According to vdW-DF-C09, a sheet of ZrSSe (remark: doubtful) has a valence band maximum below the vacuum level of 6.69 eV.
At the LAK level, Ti2ZrMoC4 (P2/m) shows a calculated band-gap energy of 0.00 eV.
At the rev-vdW-DF2 level, SnGeSe2 (#31) (ε_biax = -1.5% in the (010) plane) shows a volume of 24.7 A^3/atom.
At the revTPSS level, PbSiBi2 (#160) (remark: doubtful: it includes the strain energy of another functional's geometry) shows a ΔHf of 0.41 eV per atom.